formula, symmetry, system, method, result
Ir2AgZn3, Cmmm, -, LDA, average DOS within approximately ±0.2 eV of the Fermi level 0.206 states/eV per atom
BaSrPdAg, Amm2, -2% biaxial strain parallel to (001), MS1, average DOS within approximately ±0.2 eV of the Fermi level 0.495 states/eV per atom; ⟨v_F⟩ 5.175 10⁵ m/s; strain energy per atom 4.264 meV atom⁻¹; mean in-plane stress (negative in compression) -1.047 GPa